DFT results

* rubidium lithium molybdate (P2₁3): DFT-r2SCAN magnetization M 0.00 μB per atom